First-principles data

r2SCAN predicts that HfMn2 [R-3m] has a shear modulus of 93.9 GPa, a Young's modulus of 193 GPa, a Poisson ratio of 0.03, a density of 10.3 g/cm³, a hydrostatic bulk modulus of 68.2 GPa and a universal anisotropy index of 0.07.

r2SCAN gives Ni3GaB [P63/mmc] a shear modulus of 69.7 GPa, a Young's modulus of 188 GPa, a Poisson ratio of 0.35, a density of 8.23 g/cm³, a hydrostatic bulk modulus of 202 GPa and a universal anisotropy index of 0.94.

r2SCAN predicts that Pd₆La₂As₃ [P6̄2m] has a shear modulus of 39.6 GPa, a Young's modulus of 107 GPa, a Poisson ratio of 0.35, a density of 8.91 g/cm³, a hydrostatic bulk modulus of 117 GPa and a universal anisotropy index of 0.02.

r2SCAN gives NbSr₃O₆ [P2₁/c] a shear modulus of 44.6 GPa, a Young's modulus of 117 GPa, a Poisson ratio of 0.31, a density of 4.92 g/cm³, a hydrostatic bulk modulus of 104 GPa and a universal anisotropy index of 0.39.